Task: estimate the r²SCAN+rVV10 with independent particles and G0W0's gap, where absorption reaches 1 per μm result for aluminum oxybromide in Pmmn (remark: by direct transitions alone, 0.37 eV above the indirect gap).
Answer: optical absorption edge taken at α = 1 μm⁻¹ 7.40 eV

Task: estimate the r²SCAN+rVV10 with independent particles and HSE06's gap, where absorption reaches 1 per μm result for Na2CaTeBr2 in I4/mmm.
Answer: optical absorption edge taken at α = 1 μm⁻¹ 3.20 eV